DFT results

Task: estimate the r²SCAN with HSE06 band edges result for a P-for-Si substitution in triclinic O10 Si3 Sr1 Y2 [P-1] (site multiplicity 2, Wyckoff letter i, coordinates 0.38, 0.76, 0.63) (remark: further charges may be stable).
Answer: (-1/+1) defect level above the top of the valence band 5.24 eV and (-1/+1) defect level below the bottom of the conduction band 1.58 eV

Task: estimate the r²SCAN+rVV10 with HSE06 band edges result for a Te-site vacancy in monoclinic Cd1 Cu2 Ge1 S1 Te3 [Cm] (2a site at x = 0.63, y = 0, z = 0.19, growth conditions giving the lowest defect formation energy) (remark: further charges may be stable).
Answer: energy of formation for net charge 0 with the electron chemical potential at the VBM 1.70 eV

Task: estimate the r2SCAN result for the (001) face of orthorhombic B6 Ta1 V4 [Cmmm] (terminated by TaV2B2 over V2B4).
Answer: workfunction 4.51 eV

Q: What does HSE06 give for the (001) surface of C2H8Br3CuNO [P-1] (ending in Br over H and Cu, from the bulk band edges)?
A: The electron affinity χ is 5.06 eV.

Q: What does HSE06 give for a S-site vacancy in monoclinic Cu2 Mg1 S1 Se3 Si1 [Cm]?
A: The (0/+2) defect level above the top of the valence band is 0.57 eV and the (0/+2) defect level below the bottom of the conduction band is 1.65 eV.

Q: What does r²SCAN+rVV10 give for monoclinic Al2 H4 O9 Si2 [Cc]?
A: The computed band-gap energy is 5.75 eV.

Task: estimate the HSE06 result for the (110) face of monoclinic Fe2 O7 Rb8 [P2_1/c] (terminated by Rb over O and Rb, from the bulk band edges).
Answer: valence band maximum below the vacuum level 2.76 eV

Task: estimate the r2SCAN result for the (101) face of trirutile-type MgTa2O6 (terminated by a half-occupied layer of Mg over O).
Answer: surface relaxation Δz of the outer Mg atoms (relative to the slab center, outward positive) -0.30 Å

Q: What does r2SCAN give for the (101) face of tetragonal Pb1 U1 [I4_1/amd] (terminated by U over Pb)?
A: The workfunction is 3.14 eV.

Task: estimate the r²SCAN+rVV10 result for the (10-10) face of trigonal S1 Se2 Sr3 [P-3m1] (terminated by Se (out of SrSe) over Sr (out of SrSe) and SrS, from the bulk band edges).
Answer: valence band maximum below the vacuum level 6.66 eV

Q: What does r2SCAN give for the (010) face of monoclinic O3 W1 [P2_1/c] (terminated by W over O)?
A: The E_surf is 0.88 J m⁻².

Q: What does r2SCAN give for a neutral Cu-site vacancy in hexagonal Cu2 Ge1 [P-62m] (at (0.7, 0, 0.5), Wyckoff 3g, in the Cu-rich regime)?
A: The formation energy is -0.08 eV.

Task: estimate the DD-RSH-CAM result for a F-site vacancy in beta-YF3 (crystallographic site 8d, x/a = 0.17, y/b = 0.56, z/c = 0.88) (remark: further charges may be stable).
Answer: luminescence band width at room temperature for capture of a hole by the defect with charge 0 0.82 eV

Task: estimate the r2SCAN result for the (110) surface of BiInO4 [P2/c] (ending in 2 O over BiIn).
Answer: workfunction 6.86 eV

Task: estimate the RPA+ on HSE06's orbitals result for diffusion of interstitial Br in Ga1 Sb1 (q = -1) (remark: In r2SCAN, at the highest saddle, a mostly filled level lies 0.26 eV above the host's conduction edge, so with that method's gap the defect may not hold this charge there; not checked against measurements).
Answer: 3D migration barrier 0.89 eV

Task: estimate the r2SCAN result for the (011) face of orthorhombic Au2 Sr1 [Imma] (terminated by Au over SrAu).
Answer: workfunction 3.39 eV